Computed values

* unsupported (-111) nanosheet comprising 6 cationic layers of m-Hf0.5Zr0.5O2 (P21/c), Hf and Zr in alternate planes, with 2 H2O taken up on each face, doped with 2 La for Hf and 1 O vacancy per 44 Å² cell, dopants in the outermost cation layer at the face with the higher vacuum level before doping: r²SCAN+rVV10 (remark: not checked against measurements; includes a lasting rearrangement of the host; sensitive to the arrangement of H) change on doping in the vacuum-level step (face with the higher vacuum level before doping minus face with the lower vacuum level before doping) -0.36 eV
* Si(100)-(2×1) fully covered by NH2–Si–Si–H dimers, all oriented the same way within the row, etch step (*Si)2(*SiH)Si(NH2) + HF(g) → (*Si)(*SiH)SiF(NH2) + *SiH (HF breaking the Si-Si back bond), in-plane cell area of 1.18 nm²: rev-vdW-DF2//r²SCAN+rVV10 (remark: r2SCAN+rVV10 missed its lab check on barriers) activation barrier (from the adsorbed state) 1.67 eV, transition-state energy (relative to the separated reactants) 0.89 eV, reverse barrier 1.54 eV
* Bi3SbTe6 (No. 166), Pt_{i}, ordered phase of the alloy, optimal growth conditions for incorporation, Pt chemical potential -1.14 eV relative to its elemental reference: r²SCAN+rVV10 with HSE06 band edges (remark: a lower state may be missing; the defect may not keep this charge in a larger cell; not checked against measurements) formation energy with Fermi level at valence band top (charge +3) 1.95 eV
* zircon (ZrSiO4), (La_{Zr}–La_{Zr}) defect complex, charge -1, spin 1/2, about Cs symmetry, nucleus: La with 8 O at 2.29 to 2.53 Å, part of the defect, 2.41 Å from the atom with the most spin: DD-PBE0 on HSE06 geometries (remark: the isotropic part lacks core polarization) isotropic ¹³⁹La hyperfine coupling a -45.7 MHz, axial ¹³⁹La hyperfine coupling b (A∥ = a + 2b) 52.9 MHz
* Nb4N3 (niobium nitride) (No. 139), B bound to the N vacancy, ground-state N site, CN of B = 6 Nb, including the cost of creating the vacancy, B delivered from B2H6 with H2 evolved, N to its elemental state: r²SCAN (remark: not checked against measurements; a site further from the vacancy may bind it more) solution energy (without zero-point energy) 1.85 eV, solution energy (with zero-point energy) 1.54 eV
* a-In–Ga–Zn–O with cation ratio In:Ga:Zn = 2:1:1, In atom (bonded to 5 O and 1 H; to 5 O without the defect; 2.30 Å from the defect) at an O vacancy holding one H (charge -1; as H on metal; the missing O was bonded to 1 In, 1 Ga and 1 Zn; nearest metals Ga at 1.5 Å, In at 1.9 Å, Zn at 2.4 Å, Ga at 3.4 Å and Ga at 3.6 Å): HSE06 on r²SCAN geometries (remark: such values missed their lab check, which had only other elements; a learned potential made the glass; it may ionize in a larger cell; metals trap two of the electrons, and in HSE06 such forms are almost never as stable as charge +1) quadrupole coupling C_Q of ¹¹⁵In -330 MHz
* amorphous InGaZnO4 surface carrying 6.9 × 10¹⁴ OH/cm², band of the O-H stretch of OH bonded to Ga (one mode per cell) at the reacting site before the step O-H* + O-Si(SiCl3)Cl2* → (O)2Si(SiCl3)Cl* + HCl (earlier: Si2Cl6 binds at O-H and loses Cl as HCl; SiCl3 = trichlorosilyl), simulation cell of 1.2 nm²: rev-vdW-DF2 (remark: one small patch, and a learned potential made the glass) mean length of the stretching bonds 0.974 Å
* amorphous In-Ga oxide (In:Ga = 2:1), O atom (bonded to 1 In and 2 Ga; 3.23 Å from the defect) at an O vacancy holding two H (charge +2; as one H on metal and a hydroxyl; the missing O was bonded to 2 In and 2 Ga; nearest metals Ga at 1.8 Å, Ga at 1.9 Å, In at 2.7 Å, In at 3.2 Å and Ga at 3.5 Å): LAK on r²SCAN geometries (remark: such values missed their lab check; a learned potential made the glass; includes a lasting rearrangement of the glass) quadrupole coupling C_Q of ¹⁷O 3.78 MHz
* oxidation of the Ge–Si bond in Ge(OSiH3)3-SiH3 (a cluster model of SiGe beneath its native oxide) by HO2⁻ in aqueous solution, stepwise oxidation mechanism, 3 additional explicit waters, etchant concentration 1 mol/L: LC-ωPBE-D3(BJ)/SMD//B3LYP-D4 (remark: this method missed its lab check; the change with temperature is unreliable; another path, with a much lower barrier, may be taken instead; ωB97M-V's barriers for Ge and SiGe are far above those from measured etch rates) log10 of the Eyring rate per bond in s⁻¹ (80 °C, 1 mol/L of etchant) 0.6
* dissociation of adsorbed MoBr2 into adsorbed MoBr and Br on Mo/Si-terminated tetragonal MoSi2(110): optB88-vdW//rev-vdW-DF2 (remark: this method puts whole depositions too far uphill) reaction energy (each species adsorbed separately) 0.54 eV
* Be+Sn co-substituted GaN in the zinc blende structure (cation site fractions: Be 4.17%, Sn 4.17%), 0 GPa, Ga44Be2Sn2N48 quasirandom supercell, single configuration: LDA (remark: not checked against measurements) energy relative to the wurtzite phase 18.0 meV per formula unit
* GaN(0001) with OH (θ = 0.75) and H2O (θ = 0.25) coadsorbed on separate surface Ga atoms, etch step *Ga + *OH + HF(g) + NH3(g) → *Ga-F + H2O(g) + NH3(g) (HF turning OH into H2O, with NH3 as the proton's relay), cell area 1.05 nm²: HSE06-D3(BJ)//r²SCAN+rVV10 (remark: not checked against measurements; a barrierless path may exist; a higher saddle may lie on the way; the polar slab has an unscreened field; the saddle covers only a later part of the step; the saddle may be that of another motion; the surface is metastable, as it has a lower form) activation barrier (from an intermediate) 0.36 eV, transition-state energy (relative to the separated reactants) -1.01 eV, overall barrier (largest rise from any state to a later one, desorption included) 1.20 eV
* oxygen vacancy with 2 incorporated fluorine atoms near the interface of amorphous SiO2 on amorphous InGaZnO4, at a depth of 5.6 Å in amorphous SiO2 from interface 1: HISS (remark: one site in one model; a lower state of another sort isn't counted; not checked against measurements) binding energy (positive if bound) relative to 2 free F atoms (Fermi level at mid-gap of amorphous InGaZnO4) 5.77 eV, binding energy (positive if bound) relative to 2 free F atoms (Fermi level at the CBM of amorphous InGaZnO4) 9.11 eV
* substitutional Al_Hf in the TiN(001)-electrode/a-HfO2/TiN(001)-electrode stack, interface 1, a-HfO2 side, 3.2 Å from the electrode's outermost atomic plane, N_1O_5-coordinated site, 8.6×10¹³/cm²: HSE06 (remark: one site in one model; the defect moves or rebonds away from this site; includes a wider rearrangement of the stack; only its sign was checked against measurements) shift of the electron barrier (positive if the effective work function rises) 0.24 eV
* a shorted capacitor of tetragonal (P4mm) BaTiO3 (001) between Pt(001) electrodes, 17 cation planes thick, ending in TiO2, fcc Pt strained to fit the film, abrupt single-domain model, with Nb in place of all the outermost cations at its top interface, polarized toward the top interface: TASK on r²SCAN+rVV10 geometries (remark: not checked against measurements; carriers spilled into the film in r2SCAN+rVV10, so barriers and fields reflect a pinned band edge, not the interface in the reference capacitor) shift of the top interface's electron barrier from the stoichiometric interface's 1.19 eV
* gas-phase ion-pair formation e⁻ + SeMePh → SePh⁻ + CH3⁺ + e⁻: B2GP-PLYP-D3(BJ)//ωB97X-D3(BJ) (remark: not checked against measurements) thermochemical threshold energy at 0 K 10.01 eV
* quartz-type GeO2, diffusion of interstitial Fe, path: the lowest for long-range travel along one line, charge +2: HSE06 (remark: a rival form or path lies close; the supercell may bias an open shell's anisotropy; not checked against measurements) lowest principal value of the saddle's elastic dipole less the ground state's orientation average (positive if it expands the crystal) -1.0 eV, middle principal value of the saddle's elastic dipole less the ground state's orientation average (positive if it expands the crystal) 0.1 eV, highest principal value of the saddle's elastic dipole less the ground state's orientation average (positive if it expands the crystal) 5.2 eV
* anatase-based superlattice with TiO2 and HfO2 layers parallel to the (100) plane, sublayers of 3 and 1 cation planes, respectively, stress-free P21/m structure: r²SCAN+rVV10 (remark: not checked against measurements) share of O in the valence band edge 0.97, share of Ti in the conduction band edge 0.97
* amorphous In-Ga-Zn oxide (In:Ga:Zn = 1:4:1), Ga atom (bonded to 5 O at 1.88 to 2.09 Å), defect-free, quenched sample 7: LAK on r²SCAN geometries (remark: such values missed their lab check; a learned potential made the glass) quadrupole coupling C_Q of ⁷¹Ga -23.7 MHz
* uncovered Cu(111) surface, reaction NMe2* → NMe* + CH3* (ligand's decomposition on a metal; following HNMe2 → NMe2* + H), surface supercell of 0.88 nm²: rev-vdW-DF2//r²SCAN+rVV10 (remark: not checked against measurements) activation barrier 1.74 eV, reverse barrier 1.28 eV
* calcium-doped ZnO, hexagonal BN-like polymorph with planarity enforced, 8.33% cation-site doping, in-plane cell vectors of the wurtzite phase's (0001) plane scaled by +2% biaxial strain, one special quasi-random Zn44Ca4O48 cell: HSE06 on r²SCAN+rVV10 geometries (remark: this method missed its lab check) theoretical band gap (counting any defect levels) 3.09 eV
* reaction CH2CH* + O* → CH2C* + OH* on the Rh(100) surface: rev-vdW-DF2 (remark: this method missed its lab check) activation barrier from the separately adsorbed reactants 0.95 eV
* Mo (No. 229), random distribution of W on the Mo sublattice, N_defects/N_sites = 25.0/100: GGA-PBEsol density of states at the Fermi level 0.53 states/(eV atom)
* InP (F-43m), ordered alloy with N on 1 of 8 P sites, neutral In8P7N cell of symmetry F-43m: GGA-PBEsol mean lattice constant a (of the host's cell) 5.768 Å
* 4H-SiC, (Ti_{Si}–N_{i}) defect complex, 4H polytype, charge +2, spin 1/2, on the quasi-cubic site of Si, about Cs symmetry, nucleus: Si with 1 N at 1.83 Å and 3 C at 1.83 to 1.88 Å, 1.83 Å from the atom with the most spin: PBEsol on HSE06 geometries (remark: the isotropic part lacks core polarization) isotropic ²⁹Si hyperfine coupling a 6.57 MHz, axial ²⁹Si hyperfine coupling b (A∥ = a + 2b) 0.38 MHz
* baddeleyite (ZrO2), (Cl_{O}–Si_{Zr}) defect complex, charge 0, spin 1/2, on the O site with 3 Zr at a mean 2.09 Å, about C1 symmetry, nucleus: Zr with 7 O at 2.05 to 2.31 Å, 3.3 Å from the atom with the most spin: HSE06 (remark: this charge is never the stable one) net spin on the atom (in its Voronoi cell) 0.041 electrons, net s spin on the atom (in its PAW sphere) 0.003 electrons, net d spin on the atom (in its PAW sphere) 0.028 electrons
* SiH3Cl* → SiH3* + Cl* on the Si-terminated Mo3Si(110) surface with 3.7 PF3/nm² preadsorbed, A = 1.35 nm²: optB88-vdW//rev-vdW-DF2 (remark: the same calculation in rev-vdW-DF2 missed its lab check on clean surfaces' barriers; the layer rearranges into a higher form than its reference, and a lower one may exist) activation barrier from the adsorbed reactant 0.43 eV, reverse activation barrier from the separately adsorbed products 0.44 eV, energy of the transition state relative to the gas-phase reactant -0.38 eV, energy of the transition state less that on the clean surface, both relative to the gas 0.82 eV
* α-cristobalite SiO2(101) with a single-silanol density of 4.9 nm⁻², reaction O-Mg(C5H5)* + H2 → O-MgH* + CpH (co-reactant's ligand exchange; following O-H* + MgCp2 → O-Mg(C5H5)* + CpH; the grafted Mg is bonded to one O and one OH of the surface), simulation cell of area 1.63 nm²: r²SCAN+rVV10 H-C distance at the transition state (a bond that the reaction forms) 1.33 Å, Mg-H distance at the transition state (a bond that the reaction forms) 1.84 Å, H-H distance at the transition state (a bond that the reaction breaks) 1.16 Å, Mg-C distance at the transition state (a bond that the reaction breaks, shortest of 5) 2.35 Å, Mg-C distance at the transition state (a bond that the reaction breaks, longest of 5) 3.03 Å, lower bound on the transition state's imaginary frequency 835 cm-1
* chlorine-passivated Ge(100)-2×1 surface with a single Cl on every dimer atom, C atom (in C8H24HfN4; bonded to 3 H and N; C-N 1.45 Å; one of 6 alike) of reacted Hf(NMe2)4 (turned into C8H24ClHfN4 (with Cl from the slab, on Ge)), surface concentration Γ = 0.78 nm⁻²: PBEsol ΔSCF on r²SCAN+rVV10 geometries (remark: its lab check passed, but had no case like this; other products may be lower) core-level C 1s binding energy (from the vacuum level of the adsorbate-free surface, calibrated to one measured line) 290.71 eV
* Ruddlesden-Popper Sr4Sn3O10, stress-free, space group P21/c, the ideal Ruddlesden-Popper cell's axes a ≤ b: LDA (remark: the same calculation in r2SCAN+rVV10 missed its lab check; the Ruddlesden-Popper cell can't hold tilts that may lower it) soft-mode frequency along a 234 cm-1, soft-mode frequency along b 234 cm-1, soft-mode frequency along c 158 cm-1, soft-mode share of the ionic permittivity along a 0.09, soft-mode share of the ionic permittivity along b 0.09, soft-mode share of the ionic permittivity along c 0.21
* reaction Si2H6* → 2 SiH3* on Co/Si-terminated CoSi(100) precovered with 1.3 iPr-amd per nm², 1.56 nm² cell, iPr-amd: N,N'-diisopropylacetamidinate: rev-vdW-DF2 (remark: not checked against measurements; it may split as it lands) reaction energy (each species adsorbed separately) -0.60 eV
* ordered Hf0.5Zr0.5O2 (No. 7), Sb_{Hf}, total spin moment of 0 μB in the +1 charge state and 1 μB in the 0 charge state: HISS (remark: one charge is never the lowest (negative U); from an extrapolated curve; such barriers missed their lab check, and real ones can be far lower) classical capture barrier from the configuration-coordinate curves (electron capture at charge +1) 0.03 eV